According to r2SCAN, orthorhombic BaInGa₂Ge (Imm2) has a minimum Ga–Ge interatomic distance of 2.56 angstrom, a closest Ga–Ga contact distance of 2.72 angstrom, a minimum In–Ga interatomic distance of 2.77 angstrom and a minimum Ba–Ga interatomic distance of 3.49 angstrom.